When SiO2 (Ibam) (-2.4% uniaxial strain along [100]) is calculated with r2SCAN meta-GGA, the a is 4.733 Å, the b-axis length is 10.74 Å, the cell parameter along the c axis is 8.930 Å, the crystallographic density D<sub>x</sub> is 2.636 g cm⁻³, the mean nearest-neighbour (NN) spacing is 1.608 Å and the minimum distance from O to its nearest neighbors is 1.606 Å. When unstrained SiO2 (amorphous, fused quartz fiber) is measured, the density is 2.2 g/cm³.